First-principles data

Compound  Space group  Functional  Remark  Mixing enthalpy with respect to Pmmm HfW2TiO8 and Pmmm HfMo2TiO8 [meV atom⁻¹]
HfMoWTiO8  Pmmm  AM05+U  doubtful: it includes the strain energy of another functional's geometry  -12.23